First-principles data

Task: estimate the PBE result for Mg5ZnO6 in C2/m (ε_biax = -3% in the (001) plane).
Answer: strain energy per atom 20.91 meV per atom and half-trace of the in-plane stress tensor (compression negative) -11.85 GPa

Task: estimate the MACE-MPA-0 (machine-learned potential) result for Hg2SSe in P3m1 (ε_biax = -2.4% in the (0001) plane).
Answer: strain energy per atom 7.637 meV per atom and half-trace of the in-plane stress tensor (compression negative) -1.775 GPa

Q: What does MACE-MPA-0 (machine-learned potential) give for Mg3ZnO4 in Imm2 (uniaxially strained by -2% along [100])?
A: The strain energy per atom is 1.236 meV per atom and the uniaxial stress σ (positive in tension) is -1.796 GPa.

Q: What does PBEsol give for In2GaAlO6 in P-6m2 (ε_biax = -2% in the (11-20) plane)?
A: The strain energy per atom is 8.246 meV per atom and the half-trace of the in-plane stress tensor (compression negative) is -5.561 GPa.

Task: estimate the GFN1-xTB (tight binding) result for GeSi2N4 in R3m (+3.6% equibiaxial strain in (11-20), other strain components zero).
Answer: strain energy per atom 36.84 meV per atom and half-trace of the in-plane stress tensor (compression negative) 15.93 GPa

Task: estimate the LDA result for PtS2 (platinum disulfide) in P-3m1 (uniaxially strained by +1.6% along [1-100]).
Answer: strain energy per atom 2.420 meV per atom and uniaxial stress σ (positive in tension) 3.086 GPa

Task: estimate the PBEsol result for In4AlP2Sb3 in R3m (ε_biax = +2.25% in the (0001) plane).
Answer: strain energy per atom 9.037 meV per atom and half-trace of the in-plane stress tensor (compression negative) 2.114 GPa

Q: What does PBEsol give for Cu7Zn in P2/m (uniaxially strained by -2% along [100]) (remark: doubtful)?
A: The strain energy per atom is 2.430 meV per atom.

Task: estimate the PBEsol result for Ga5AlSb6 in P3m1 (ε_biax = +0.75% in the (11-20) plane).
Answer: strain energy per atom 1.024 meV per atom and half-trace of the in-plane stress tensor (compression negative) 0.764 GPa

Q: What does TPSS give for a sheet of La2GeBr2 (+1.6% biaxial strain in its plane)?
A: The strain energy per atom is 0.389 meV per atom and the mean in-plane 2D stress (positive = tensile) is 1.131 N/m.

Task: estimate the rev-vdW-DF2 result for SnBi2Te4 in I-4m2 (uniaxially strained by +0.5% along [001]).
Answer: strain energy per atom 0.255 meV per atom and uniaxial stress σ (positive in tension) 0.418 GPa

Task: estimate the PBE result for Ti3NbO8 in P2/m (ε_biax = +1.5% in the (100) plane).
Answer: strain energy per atom 3.924 meV per atom and half-trace of the in-plane stress tensor (compression negative) 3.872 GPa

Task: estimate the PET-OMat-S (machine-learned potential) result for Rb2PdTe2 in Immm (ε_biax = -1.5% in the (001) plane).
Answer: strain energy per atom 3.206 meV per atom and half-trace of the in-plane stress tensor (compression negative) -0.963 GPa

Q: What does LDA give for K2TaNbO6 in R3m (ε_biax = -2.25% in the (0001) plane)?
A: The strain energy per atom is 14.35 meV per atom and the half-trace of the in-plane stress tensor (compression negative) is -8.322 GPa.

Q: What does MACE-MPA-0 (machine-learned potential) give for LaYAl2O6 in R32 (ε_biax = +1.6% in the (0001) plane)?
A: The strain energy per atom is 7.524 meV per atom and the half-trace of the in-plane stress tensor (compression negative) is 6.826 GPa.

Q: What does PBEsol give for Zn2SeTe in R3m (+1.5% equibiaxial strain in (0001), other strain components zero)?
A: The strain energy per atom is 4.173 meV per atom and the half-trace of the in-plane stress tensor (compression negative) is 1.876 GPa.

Task: estimate the r2SCAN result for In5Ga3Te8 in C2 (+2.25% shear, axes [100] and [010]).
Answer: strain energy per atom 0.763 meV per atom and σ_shear 0.344 GPa

Q: What does EAM (force field) give for CuZr in Pm-3m (uniaxially strained by -0.5% along [110])?
A: The strain energy per atom is 0.220 meV per atom and the uniaxial stress σ (positive in tension) is -0.846 GPa.

Q: What does MACE-MPA-0+D3(BJ) (machine-learned potential) give for Ga3AsP2O12 in C2 (ε_biax = +1.6% in the (100) plane)?
A: The strain energy per atom is 1.641 meV per atom and the half-trace of the in-plane stress tensor (compression negative) is 1.215 GPa.

Task: estimate the PBEsol result for Ru3Ir5 in Amm2 (ε_biax = +1.2% in the (001) plane).
Answer: strain energy per atom 8.623 meV per atom and half-trace of the in-plane stress tensor (compression negative) 8.411 GPa

Task: estimate the PBE result for Pb2TiSnO6 in Pmm2 (ε_biax = +0.5% in the (001) plane).
Answer: strain energy per atom 0.322 meV per atom and half-trace of the in-plane stress tensor (compression negative) 0.795 GPa

Task: estimate the r2SCAN result for Bi5Sb3 in R3m (-0.8% uniaxial strain along [11-20]).
Answer: strain energy per atom 0.367 meV per atom and uniaxial stress σ (positive in tension) -0.449 GPa

Q: What does CHGNet 0.3.0 (machine-learned potential) give for PdNi in P-6m2 (+1.5% equibiaxial strain in (10-10), other strain components zero)?
A: The strain energy per atom is 6.507 meV per atom and the half-trace of the in-plane stress tensor (compression negative) is 4.949 GPa.

Task: estimate the rigid-ion Morse (force field) result for tetragonal BaTiO3 in P4mm (+0.75% biaxial strain in the (001) plane) (remark: doubtful).
Answer: strain energy per atom 0.909 meV per atom and half-trace of the in-plane stress tensor (compression negative) 1.503 GPa